Computed values

hafnium trisulfide (HfS3) (space group P2_1/m, #11), hydrogen interstitial defect (H_i), growth conditions most conducive to defect formation by r²SCAN+rVV10 with HSE06 band edges → formation energy with the Fermi level at midgap 1.35 eV
1T-zirconium(IV) sulfide, chlorine on the sulfur site (Cl_S), growth conditions most conducive to defect formation by r²SCAN+rVV10 with HSE06 band edges (remark: further charges may be stable) → formation energy with the Fermi level at midgap -0.33 eV
thortveitite-type scandium disilicate, hydrogen interstitial defect (H_i), growth conditions most conducive to defect formation by r²SCAN with HSE06 band edges → formation energy with the Fermi level at midgap 1.11 eV
Bi25GaO39 (space group P1, #1), oxygen vacancy (V_O), 1a site (0.97, 0.59, 0.1), most favorable growth conditions for the defect by r²SCAN with HSE06 band edges (remark: further charges may be stable) → formation energy with the Fermi level at midgap 0.25 eV
Sr4Hf3SnO12 (space group P-1, #2), lanthanum on the strontium site (La_Sr), Wyckoff position 2i (0.5, 0.03, 0.25), at the chemical potential limit that most favours the defect by r²SCAN with HSE06 band edges → formation energy with the Fermi level at midgap -0.24 eV
MgBeO2 (space group Pna21), Li on Mg's site, in the growth that favours it most by r²SCAN with HSE06 band edges (remark: further charges may be stable) → formation energy with the Fermi level at midgap -0.74 eV
NaDySe2 (space group R-3m, #166), dysprosium-on-sodium antisite (Dy_Na), growth conditions most conducive to defect formation by r²SCAN+rVV10 with HSE06 band edges (remark: further charges may be stable) → formation energy with the Fermi level at midgap -1.55 eV
Sr2Bi2O7 (space group Imma), Cr on Bi's site, site 4b at 0 0 0.5, in equilibrium with the phases into which the crystal would decompose by r²SCAN with HSE06 band edges (remark: further charges may be stable) → formation energy with the Fermi level at midgap 1.74 eV